Calculated properties

compound, space group, theory, result
Ta6MoIr, I4/mmm, r2SCAN, nearest-neighbour Ta–Ir distance 2.78 angstrom; nearest-neighbour Ta–Mo distance 2.78 angstrom; NN Ta–Ta separation 2.83 angstrom
SrCu3Al2, Cmcm, r2SCAN, nearest-neighbour Cu–Al distance 2.49 angstrom; NN Cu–Cu separation 2.52 angstrom; nearest-neighbour Sr–Cu distance 3.17 angstrom
C2H12Br4HgN2O, "P21/m, monoclinic", r²SCAN+rVV10, nearest-neighbour H–O distance 0.97 angstrom; nearest-neighbour N–H distance 1.03 angstrom; nearest-neighbour H–C distance 1.09 angstrom; nearest-neighbour H–Br distance 2.42 angstrom; nearest-neighbour Hg–Br distance 2.61 angstrom
ScZn8, "I4/mmm, tetragonal", r2SCAN, NN Zn–Zn separation 2.61 angstrom; nearest-neighbour Sc–Zn distance 2.81 angstrom
Y5Pt2Ge5, "C2/m, monoclinic", r2SCAN, nearest-neighbour Pt–Ge distance 2.53 angstrom; NN Ge–Ge separation 2.83 angstrom; nearest-neighbour Y–Ge distance 2.93 angstrom; nearest-neighbour Y–Pt distance 3.00 angstrom
C11H16O2, P21, r²SCAN+rVV10, nearest-neighbour H–O distance 0.98 angstrom; nearest-neighbour C–H distance 1.08 angstrom; NN C–C separation 1.39 angstrom
Ho2Co2Al, "Immm, orthorhombic", r2SCAN, NN Co–Co separation 2.27 angstrom; nearest-neighbour Co–Al distance 2.55 angstrom; nearest-neighbour Ho–Co distance 2.90 angstrom
BaMg2Au4Zn, R-3m, r2SCAN, nearest-neighbour Au–Zn distance 2.66 angstrom; nearest-neighbour Mg–Au distance 2.75 angstrom; nearest-neighbour Ba–Au distance 3.42 angstrom
AmPd2Au3, "P6/mmm, hexagonal", r2SCAN, NN Au–Au separation 2.74 angstrom; nearest-neighbour Pd–Au distance 2.77 angstrom; nearest-neighbour Am–Pd distance 3.17 angstrom
Pd3Au2In2, C2/m, r2SCAN, nearest-neighbour Pd–In distance 2.77 angstrom; nearest-neighbour Au–In distance 2.81 angstrom
LaAgAu, Immm, r2SCAN, NN Ag–Ag separation 2.71 angstrom; nearest-neighbour Ag–Au distance 2.75 angstrom; nearest-neighbour La–Au distance 3.31 angstrom
CrPt9Ga2, "P4/mmm, tetragonal", r2SCAN, nearest-neighbour Cr–Pt distance 2.75 angstrom; nearest-neighbour Pt–Ga distance 2.75 angstrom; NN Pt–Pt separation 2.75 angstrom
Rb3Mo2Cl9, "P63/mmc, hexagonal", r²SCAN+U+rVV10, nearest-neighbour Mo–Cl distance 2.40 angstrom; nearest-neighbour Rb–Cl distance 3.43 angstrom
Li2H2Te, "Immm, orthorhombic", r2SCAN, NN H–H separation 0.75 angstrom; nearest-neighbour Li–H distance 2.69 angstrom; nearest-neighbour Li–Te distance 2.91 angstrom
Cu2Au5Al, Pbam, r2SCAN, nearest-neighbour Au–Al distance 2.61 angstrom; nearest-neighbour Cu–Au distance 2.70 angstrom
Mg3Pd6Pt, "P21/m, monoclinic", r2SCAN, nearest-neighbour Mg–Pd distance 2.64 angstrom; NN Pd–Pd separation 2.72 angstrom; nearest-neighbour Pd–Pt distance 2.73 angstrom
HgIn2HfBr6, "P1, triclinic", r²SCAN+rVV10, nearest-neighbour Hf–Br distance 2.56 angstrom; nearest-neighbour Hg–In distance 2.97 angstrom
TaHS, "P-3m1, trigonal", r²SCAN+rVV10, NN H–H separation 1.82 angstrom; nearest-neighbour Ta–H distance 1.91 angstrom; nearest-neighbour Ta–S distance 2.46 angstrom
Nb4Cr2Ge3C3, "C2/c, monoclinic", r2SCAN, nearest-neighbour Cr–C distance 2.08 angstrom; nearest-neighbour Nb–C distance 2.17 angstrom; nearest-neighbour Cr–Ge distance 2.61 angstrom
KHgMnCl5, "C2/c, monoclinic", r²SCAN+U+rVV10, nearest-neighbour Mn–Cl distance 2.35 angstrom; nearest-neighbour Hg–Cl distance 2.51 angstrom; nearest-neighbour K–Cl distance 3.09 angstrom
SrSnSe3, "P21/c, monoclinic", r²SCAN+rVV10, nearest-neighbour Sn–Se distance 2.57 angstrom; nearest-neighbour Sr–Se distance 3.12 angstrom
Nb3Mo, P4/mmm, r2SCAN, nearest-neighbour Nb–Mo distance 2.82 angstrom; NN Nb–Nb separation 2.82 angstrom
Sr2MnCmO6, "P21/c, monoclinic", r²SCAN+U, nearest-neighbour Mn–O distance 1.93 angstrom; Cm–O nearest-neighbor distance 2.18 angstrom; nearest-neighbour Sr–O distance 2.56 angstrom
CeNi2Si2, I4/mmm, r2SCAN, nearest-neighbour Ni–Si distance 2.31 angstrom; nearest-neighbour Ce–Si distance 3.10 angstrom
RhPt2Au, "P4mm, tetragonal", r2SCAN, nearest-neighbour Rh–Pt distance 2.71 angstrom; NN Au–Au separation 2.79 angstrom; NN Pt–Pt separation 2.79 angstrom
ThNiSn, "F-43m, cubic", r2SCAN, nearest-neighbour Ni–Sn distance 2.84 angstrom; nearest-neighbour Th–Ni distance 2.84 angstrom
Ca4In3Ge, "P4/mmm, tetragonal", r2SCAN, nearest-neighbour Ca–Ge distance 3.16 angstrom; nearest-neighbour Ca–In distance 3.30 angstrom
Tl3Y2SbSe6, "C2/m, monoclinic", r²SCAN+rVV10, nearest-neighbour Sb–Se distance 2.87 angstrom; nearest-neighbour Y–Se distance 2.87 angstrom; nearest-neighbour Tl–Se distance 3.27 angstrom
K3Ag2NiCl9, "P-3m1, trigonal", r²SCAN+U+rVV10, nearest-neighbour Ni–Cl distance 2.38 angstrom; nearest-neighbour Ag–Cl distance 2.50 angstrom; nearest-neighbour K–Cl distance 3.46 angstrom
Y3Mg3RhCuGa, "P-6, hexagonal", r2SCAN, nearest-neighbour Mg–Cu distance 2.69 angstrom; nearest-neighbour Mg–Ga distance 2.89 angstrom; nearest-neighbour Y–Rh distance 2.92 angstrom
TlMnCl4, "Cccm, orthorhombic", r²SCAN+U+rVV10, nearest-neighbour Mn–Cl distance 2.27 angstrom; nearest-neighbour Tl–Cl distance 3.17 angstrom
SrEu2PdO5, "P4/mbm, tetragonal", r2SCAN, nearest-neighbour Pd–O distance 1.98 angstrom; nearest-neighbour Eu–O distance 2.24 angstrom; nearest-neighbour Sr–O distance 2.90 angstrom